Computed values

Compound  Method  Valence band offset (BaZrO3 relative to Cu3TaTe4) [eV]  Conduction band offset (BaZrO3 relative to Cu3TaTe4) [eV]
barium zirconate (100)/copper tantalum telluride (100) heterointerface  r2SCAN+rVV10 with HSE06 band edges  -1.05  1.99